We ran ωB97M-V/SMD//B3LYP-D4 on HO₂⁻-induced Hf–O scission in Hf(OH)₃-OHf(OH)₃ (a cluster mimicking HfO₂) in aqueous medium via a pathway that preserves the reagent's O–O bond (3 additional explicit water molecules, 1 M etchant, pathway in which the metal first binds the incoming group) (remark: this method missed its lab check; includes the metal's uptake of water; the metal may hold too few waters; forms with a further bridge, which can be much lower, were left out) and found that its ΔE_el of INT3 relative to the separated reactants, bond intact and a new non-water group on the metal is -238.1 kJ mol⁻¹, its electronic energy of TS4 (Hf–O bond cleavage) relative to the separated reactants is -186.4 kJ mol⁻¹ and its electronic energy of the post-reaction complex with respect to the separated reactants is -193.3 kJ mol⁻¹. When the aqueous cleavage of the Si-N bond of Si(CH3)2(NH2)-NHSiH3 (a cluster model of SiCN) by H2F3⁻ (3 further explicit waters, etchant at 1 mol/L, associative path) is calculated with ωB97M-V/SMD//B3LYP-D4 (remark: this method missed its lab check), the ΔE_elec of the adduct intermediate Int3 vs. separated reactants is -118.8 kJ mol⁻¹, the electronic energy of TS4 (Si–N bond cleavage) relative to the separated reactants is -108.3 kJ mol⁻¹ and the electronic energy of the post-reaction complex with respect to the separated reactants is -145.1 kJ mol⁻¹.